First-principles data

HISS gives a near-interface Ge DB (three Ge back bonds) with extra Cl in GeO2/Ge(001) (1.5 Å into the Ge from interface 2) (remark: one site in one model; shallow levels aren't counted; a lower structure may be missing) a stable charge across the gap of Ge of 0.00 e.